Simulation summary

AgAu2Nb (R3m, #160), (11-20)-oriented surface, 5.8 Å thick by PBEsol -> E_surf 1.49 J/m^2
Na2FrP (Pmmn, #59), (100)-oriented surface, 7.4 Å thick by PET-MAD-S 1.6 (machine-learned potential) -> E_surf 0.41 J/m^2
Pt2Ni3Al5 (P4/mmm), (101) surface, 11.6 Å film by HISS (remark: doubtful: it includes the strain energy of another functional's geometry) -> E_surf 2.27 J/m^2
NbRb2O3F (I4mm, #107), (100)-oriented surface, 10.0 Å thick by r2SCAN+D3(BJ) -> E_surf 0.82 J/m^2
Ni5RhTi6 (C2/m, #12), (100)-oriented surface, 12.7 Å thick by r2SCAN (remark: doubtful: it includes the strain energy of another functional's geometry) -> E_surf 1.99 J/m^2
Ba4SbBiO (I4mm, #107), (100)-oriented surface, 13.0 Å thick by PBEsol -> E_surf 0.61 J/m^2
NiNaO2 (P21/c, #14), (010)-oriented surface, 9.0 Å thick by r2SCAN -> E_surf 1.21 J/m^2
zircon-type CrEuO4, (100)-oriented surface, 3.6 Å thick by SOGGA (remark: doubtful: it includes the strain energy of another functional's geometry) -> E_surf 0.46 J/m^2